Calculated properties

1. Y3PdGa12 (space group P4/mmm, tetragonal): r2SCAN ⟨V_Bader⟩(Y) 15.4 Å³, ⟨V_Bader⟩(Pd) 18.4 Å³, ⟨V_Bader⟩(Ga) 19.2 Å³
2. Lu5Ir2 (space group C2/c, monoclinic): r2SCAN ⟨V_Bader⟩(Lu) 19.2 Å³, ⟨V_Bader⟩(Ir) 36.5 Å³
3. La2Cu3Zn2 (space group Cmcm, orthorhombic): r2SCAN ⟨V_Bader⟩(La) 22.9 Å³, ⟨V_Bader⟩(Cu) 19.2 Å³, ⟨V_Bader⟩(Zn) 17.6 Å³
4. KFe4HC13O13 (space group Cc, monoclinic): r²SCAN+rVV10 ⟨V_Bader⟩(K) 20.4 Å³, ⟨V_Bader⟩(Fe) 9.2 Å³, ⟨V_Bader⟩(H) 6.3 Å³, ⟨V_Bader⟩(C) 9.4 Å³, ⟨V_Bader⟩(O) 18.6 Å³